Calculated properties

Compound  Symmetry  Case  Method  Result
TaWMoSi$_{6}$  Fmm2, #42  (100) surface plane, t$_{film}$ = 4.6 Å  PET-MAD-S 1.6 (machine-learned potential)  surface formation energy 2.16 J/m²
YSc$_{2}$InAlN$_{5}$  Imm2, #44  (010) surface plane, t$_{film}$ = 9.2 Å  GGA-PBEsol  surface formation energy 1.00 J/m²
Mg$_{2}$CdHgI$_{8}$  Pm, #6  -  PET-MAD-S 1.6+D3(BJ) (machine-learned potential)  Hill shear modulus 5.73 GPa; Young's modulus E in the Hill approximation 14.93 GPa; maximum zone-centre phonon frequency ω$_{max}$ of the modelled cell 301.5 cm-1; mixing energy relative to MgHgI$_{4}$ and MgCdI$_{4}$ in the P21/m structure 0.356 meV/atom
GeSi2N4  I-42d  In substituting for Si, 12.5% In  vdW-DF-cx  total spin magnetic moment of the cell 1 μ_B; largest atomic spin magnetic moment 0.149 μ_B